Simulation summary

With LDA, we obtain for Sn3Ge3Cl16 (space group P1) (remark: doubtful: it includes the strain energy of another functional's geometry) a ΔE$_{mix}$ vs. P21/c Sn$_3$Cl$_8$ and P21/c Ge$_3$Cl$_8$ of 6.728 meV/atom.